First-principles data

Q: What does PBEsol+D3(BJ) give for Cs2CaCl2I2 [I4/mmm] (remark: without LO-TO splitting)?
A: The highest Γ-point phonon frequency is 283 cm⁻¹.

Q: What does DFT-PBEsol give for Ag6 Au5 Sn1 [Immm] (remark: without LO-TO splitting)?
A: The highest Γ-point phonon frequency is 159 cm⁻¹.

Task: estimate the PET-OMat-S (machine-learned potential) result for As4 Ga1 In4 N1 [I4̄] (remark: without LO-TO splitting).
Answer: highest Γ-point phonon frequency 447 cm⁻¹

Task: estimate the PET-MAD-S 1.6 (machine-learned potential) result for Rh1 Si2 Y2 [P4/mbm] (remark: without LO-TO splitting).
Answer: highest Γ-point phonon frequency 400 cm⁻¹

Task: estimate the PET-OMat-S (machine-learned potential) result for Sc2Pt4AlSi [Amm2] (remark: without LO-TO splitting).
Answer: highest Γ-point phonon frequency 376 cm⁻¹

Task: estimate the PET-OMat-S (machine-learned potential) result for Al3 Pt1 Ta2 [P6₃/mmc] (remark: without LO-TO splitting).
Answer: highest Γ-point phonon frequency 528 cm⁻¹

Q: What does DFT-PBEsol give for Co1 Ir1 Zn1 Zr1 [F4̄3m] (remark: without LO-TO splitting)?
A: The highest Γ-point phonon frequency is 224 cm⁻¹.

Q: What does PET-OMAD-S (machine-learned potential) give for La3Bi2Te [Immm] (remark: without LO-TO splitting)?
A: The highest Γ-point phonon frequency is 124 cm⁻¹.

Q: What does DFT-r2SCAN give for Hf1 Mn4 P2 [P4₂/mnm] (remark: without LO-TO splitting)?
A: The highest Γ-point phonon frequency is 478 cm⁻¹.

Q: What does PET-OMat-S (machine-learned potential) give for In1 Mg2 N1 [R3̄m] (remark: without LO-TO splitting)?
A: The highest Γ-point phonon frequency is 474 cm⁻¹.

Task: estimate the DFT-PBEsol result for Fe1 Si2 Ti2 [C2/m] (remark: without LO-TO splitting).
Answer: highest Γ-point phonon frequency 492 cm⁻¹

Q: What does DFT-PBEsol give for As1 Fe1 K1 [P4/nmm] (remark: without LO-TO splitting)?
A: The highest Γ-point phonon frequency is 317 cm⁻¹.